Computed values

Within HISS, ordered Cs0.5K0.5CdSb(11-20) surface (space group P-3m1) (film 7.2 angstroms in thickness) is found to have a calculated direct band gap of 1.184 eV.

Within MACE-MPA-0 (machine-learned potential), Rh3Co2RuMoTa (space group Pm) is found to have an isotropic aggregate V_S of 3.217 km s⁻¹ and a Debye temperature (elastic) of 446.2 K.

Within r2SCAN meta-GGA, the (100) surface of CrB-type NbB (space group Cmcm) (9.8 Å film) is found to have a mean nearest-neighbour (NN) spacing of 2.083 Å, a film thickness t from the outermost nuclear positions of 8.033 Å and a separation of the closest pair of atoms of 1.776 Å.

Within MACE-MPA-0 (machine-learned potential), AlNbTi(11-20) surface (space group P63/mmc) (film 9.2 angstroms in thickness) is found to have an E_surf of 1.80 J m⁻².

A neutral Se vacancy (site 2 of 4) in Pb7SnSe8 (space group P-1) (32-atom cell, from the pure elements) was studied in AM05 (remark: doubtful: it includes the strain energy of another functional's geometry), where its E_form equals 2.45 eV.

ordered Y2Hf0.5Zr0.5C3 (space group C2/m) was studied in PET-MAD-S 1.6 (machine-learned potential), where its bulk elastic modulus equals 135 GPa.

Within OFR2, an antimony-on-tellurium substitution (site 2 of 4) in WTaS2Te2 (space group P3m1) (substituted fraction x = 1/12) (remark: doubtful: the average over energy may be far from the value at the Fermi level itself, and can even change the other way) is found to have a density of electronic states g(E) within roughly 0.4 eV on either side of the Fermi level of 0.496 states/eV per atom.

Within HSE06 hybrid DFT, AuV5(100) surface (space group Cmmm) (film 8.7 angstroms in thickness) is found to have an electron work function of 4.75 eV.